[PBE] chalcopyrite CuGaSe₂, (110) facet, 7.9 Å film (remark: doubtful: it includes the strain energy of another functional's geometry): surface energy σ = 0.31 J/m2
[PBE] D0c Pt₃Al, (101) facet, 8.9 Å film (remark: doubtful: it includes the strain energy of another functional's geometry): surface energy σ = 1.64 J/m2
[LDA] CuH₂ (P4₂/mnm), (100) facet, 12.5 Å film: surface energy σ = 0.26 J/m2
[PBEsol] Mo₂As₂O (R3̄m), (0001) facet, 18.9 Å film: surface energy σ = 0.75 J/m2
[PBE] IrPd (R-3m), (10-11) surface, 7.1 Å film: surface energy σ = 1.91 J/m2
[PET-OMAD-S+D3(BJ) (machine-learned potential)] GaAlN2 (Pmn21), (100) surface, 7.9 Å film: surface energy σ = 2.54 J/m2
[r²SCAN] TiGeSi (Fdd2), (100) facet, 4.9 Å film (remark: doubtful: it includes the strain energy of another functional's geometry): surface energy σ = 1.14 J/m2
[PBEsol] V₂W₃ (C2/m), (110) facet, 4.1 Å film: surface energy σ = 3.47 J/m2
[PET-OMAD-S (machine-learned potential)] IrCuAl₂ (P4/mmm), (110) facet, 8.4 Å film: surface energy σ = 1.47 J/m2
[PET-OMat-S (machine-learned potential)] SnGeSe2 (Cmc21), (110) surface, 4.2 Å film: surface energy σ = 0.13 J/m2
[MACE-MPA-0 (machine-learned potential)] Co₄HfZrSi₄ (C2/m), (010) facet, 5.5 Å film: surface energy σ = 2.39 J/m2
[PBE] GaAlO₃ (R3c), (112̄0) facet, 9.9 Å film: surface energy σ = 1.54 J/m2
[PW91] B33 ZrNi (Cmcm), (110) facet, 12.5 Å film: surface energy σ = 2.15 J/m2
[PBE] Fe₃Co₂ (R3̄m), (0001) facet, 4.1 Å film: surface energy σ = 2.55 J/m2
[PBEsol] alpha-KHF2 (I4/mcm), (100) surface, 11.2 Å film: surface energy σ = 0.24 J/m2
[PBE+D3(BJ)] Mg3ZnO4 (P4/mmm), (110) surface, 4.3 Å film (remark: doubtful: it includes the strain energy of another functional's geometry): surface energy σ = 1.37 J/m2
[PBE] Ni₂SiGe (Pmc2₁), (010) facet, 16.9 Å film (remark: doubtful: it includes the strain energy of another functional's geometry): surface energy σ = 2.07 J/m2
[PBEsol] β-Si₃N₄, (0001) facet, 5.8 Å film: surface energy σ = 2.80 J/m2 [measured: Si3N4 (phase not stated): mean surface energy = 1.8 J/m² (clean powder surface)]
[PBEsol] NaMoSO (R3m), (112̄0) facet, 7.6 Å film: surface energy σ = 0.23 J/m2
[r²SCAN] Cd₃SSe₂ (Imm2), (100) facet, 6.5 Å film: surface energy σ = 0.42 J/m2
[PBEsol] CsCl-type HfCo, (110) facet, 11.0 Å film (remark: not the ground state): surface energy σ = 1.87 J/m2
[PET-MAD-S 1.6 (machine-learned potential)] ScP (P6₃/mmc), (112̄0) facet, 7.4 Å film: surface energy σ = 1.47 J/m2
[PET-OMat-S (machine-learned potential)] InAl₄P₃As₂ (Cm), (010) facet, 4.0 Å film: surface energy σ = 0.58 J/m2
[PBE+D3] InGaPSb (R3m), (112̄0) facet, 8.5 Å film: surface energy σ = 0.63 J/m2
[PET-OMat-S (machine-learned potential)] CoPd (Pmmn), (100) facet, 6.6 Å film: surface energy σ = 1.76 J/m2
[SCAN] InGaN₂ (Cm), (010) facet, 6.7 Å film (remark: doubtful: it includes the strain energy of another functional's geometry): surface energy σ = 1.58 J/m2
[PBEsol+D3(BJ)] wurtzite AlN, (101̄0) facet, 5.4 Å film (remark: doubtful: it includes the strain energy of another functional's geometry): surface energy σ = 2.80 J/m2
[CHGNet 0.3.0 (machine-learned potential)] NiAs-type CrTe (P63/mmc), (10-10) surface, 10.7 Å film: surface energy σ = 0.16 J/m2
[PET-OMat-S (machine-learned potential)] zinc-blende GaP (F-43m), (110) surface, 5.8 Å film: surface energy σ = 0.79 J/m2 [measured: surface energy = 1.9 J/m² (zinc-blende, (110) face)]
[LDA] K₃P (P6₃/mmc), (0001) facet, 14.6 Å film: surface energy σ = 0.26 J/m2
[PBE] WMoN (I4̄m2), (100) facet, 8.5 Å film (remark: doubtful: it includes the strain energy of another functional's geometry): surface energy σ = 1.89 J/m2
[PET-OMat-S (machine-learned potential)] PtTe (P6₃/mmc), (101̄0) facet, 18.3 Å film: surface energy σ = 0.33 J/m2